When the reaction N-H* + MoO2Cl2 → N-MoO2Cl* + HCl on aminated monoclinic HfO2(001), with 3.8 bridging NH2 and 3.8 bridging OH per nm² (1.06 nm² cell, gas at 10 Pa) is calculated with transition-state theory on ωB97M-V//r²SCAN+rVV10 (remark: r2SCAN+rVV10 missed its lab check on sticking probabilities; a higher saddle may lie on the way; the slab has a lower form), the lg(r_net / s⁻¹) per site, competing pathways excluded, T = 150 °C is 0.3, the lg(r_net / s⁻¹) per site, competing pathways excluded, T = 250 °C is 2.7, the lg(r_net / s⁻¹) per site, competing pathways excluded, T = 350 °C is 3.9 and the lg(r_net / s⁻¹) per site, competing pathways excluded, T = 450 °C is 4.0. We ran transition-state theory on optB88-vdW//r²SCAN+rVV10 on the reaction [Cl]* + Hf(NMe2)4 → NMe2* + [Cl]Hf(NMe2)3 (Hf(NMe2)4 = tetrakis(dimethylamido)hafnium) at a full inhibitor layer of dichlorodimethylsilane (bound by SiMe2Cl2 → SiC2H6* + 2 Cl*; 2.0 per nm²) on bare W(110) (1.48 nm² cell, gas at 10 Pa) (remark: not checked against measurements; from a constrained structure, not a true saddle; with estimated vibrations) and found that its lg(r_net / s⁻¹) per site, competing pathways excluded, T = 150 °C is -5.8, its lg(r_net / s⁻¹) per site, competing pathways excluded, T = 250 °C is -6.0 and its lg(r_net / s⁻¹) per site, competing pathways excluded, T = 350 °C is -6.1.